Computed values

the Zn-doped Σ5 (001) twist grain boundary of fcc Rh (Rh-site substitution, solute areal density 2.77 nm⁻²) was studied in DFT-r2SCAN, where its nearest-neighbour Zn–Rh spacing (minimum) equals 2.48 Å, its net Bader charge of the Zn solute atom equals 0.47 e and its expansion normal to the boundary relative to the clean boundary equals -0.02 Å.